Simulation summary

Calculations on CrBrCl (P4/nmm) with GGA-PBE yield a D(E) averaged from about 0.2 eV below to about 0.2 eV above E$_{F}$ of 1.403 states/eV per atom, a spin polarisation in the vicinity of the Fermi level of 100 % and a maximum spin magnetic moment on a single atom of 3.779 μB. With vdW-DF-cx, we obtain for rhombohedral TiGa$_{3}$O$_{6}$ (R3) an enthalpy of formation of -2.2 eV/atom.